{"formula": "monoclinic ScIn2Cu3O6 (scandium indium copper oxide)", "sg": "C2/m, #12", "case": "(010) facet, 14.8 Å thick layer", "xc": "r²SCAN+D3(BJ)-ATM", "conduction band minimum below the vacuum level [eV]": 3.44}
{"formula": "rhombohedral Sc3AlO6 (scandium aluminum oxide)", "sg": "R3, #146", "xc": "rigid-ion Morse (force field)", "v_t (polycrystal) [km s⁻¹]": 5.129, "θ_D from the mean sound velocity [K]": 769.0}
{"formula": "monoclinic ordered Hf0.6Zr0.4S2", "sg": "C2/m, #12", "case": "freestanding sheet, 2-layer-thick film", "xc": "r²SCAN+D3(BJ)", "⟨d_NN⟩ [Å]": 2.541, "thickness between the outermost atoms [Å]": 8.790, "average interlayer spacing [Å]": 5.883}
{"formula": "Nb3W3C5", "sg": "Cm", "xc": "revPBE", "D(E) averaged from about 0.4 eV below to about 0.4 eV above E_F [states/eV per atom]": 0.421}
{"formula": "4H-SiC(10-10)", "case": "H-terminated 8.0 Å slab", "xc": "DFT (PBEsol)", "surface formation energy with respect to the bulk and H2 molecules [J/m2]": -0.017}
{"formula": "LaScBiAlO6", "sg": "R3", "xc": "DFT (PBE)", "static k value": 30.0}
{"formula": "cubic ordered Mg0.75Zn0.25O", "sg": "Pm-3m, #221", "xc": "DFT (PBE)", "static k value": 13.8}
{"formula": "trigonal TaBaSbO6", "sg": "P312, #149", "case": "neutral interstitial antimony (Sb_i), 27 atoms per supercell, pure elements as reference", "xc": "MACE-MPA-0 (machine-learned potential)", "formation enthalpy [eV]": 2.32}
{"formula": "rhombohedral MgBaC2O6(11-20)", "sg": "R-3m, #166", "case": "5.0 Å thick layer", "xc": "DFT (r2SCAN)", "calculated band gap E_g [eV]": 4.69}
{"formula": "monoclinic Cd2Zn3S3Se2", "sg": "Cm, #8", "xc": "DFT (PBE)", "atomic volume [A^3/atom]": 23.7}
{"formula": "Sb2O3", "sg": "Pccn", "case": "(001) surface, 10.8 Å film", "xc": "DFT (PBEsol)", "conduction band minimum below the vacuum level [eV]": 3.45}
{"formula": "orthorhombic NaLiAl2O4 (sodium lithium aluminum oxide)", "sg": "C2221, #20", "xc": "DFT (PBEsol)", "static k value": 6.3}
{"formula": "orthorhombic InI (indium iodide)", "sg": "Cmcm, #63", "case": "(100) facet, 7.1 Å thick layer", "xc": "PBE0@PBE", "calculated E_g (direct) [eV]": 3.100}
{"formula": "beta-Si3N4", "sg": "P63/m", "case": "C substituting for N (site 1 of 2), 1 in 16", "xc": "PBE+D3(BJ)", "net spin magnetization integrated over the cell [μ_B]": 1, "largest on-site spin moment [μ_B]": 0.833}
{"formula": "rhombohedral Ag3PS3", "sg": "R3c, #161", "xc": "SCAN", "remark": "doubtful: it includes the strain energy of another functional's geometry", "formation enthalpy [eV per atom]": -0.15}
{"formula": "SnSi2Ge3", "sg": "P3m1", "xc": "DFT (LDA)", "D(E) averaged from about 0.4 eV below to about 0.4 eV above E_F [states/eV per atom]": 0.075}